According to PBEsol, intermetallic CaCu5 (P6/mmm) (+0.5% biaxial strain in the (11-20) plane) has a mean atomic volume of 14.5 Å^3/atom.

According to WC, Ruddlesden-Popper Ba2ZrO4 has a theoretical smallest valence-to-conduction band gap at the same k-point of 3.175 eV.

According to MACE-MPA-0 (machine-learned potential), intermetallic FeCoNi (Amm2) (-3% biaxial strain in the (001) plane) has a mean atomic volume of 11.0 Å^3/atom.

According to HSE06@PBE, a nanosheet of NaBiCl4 (sodium bismuth chloride) (+4% biaxial strain in its plane) has an ionization energy of 8.11 eV.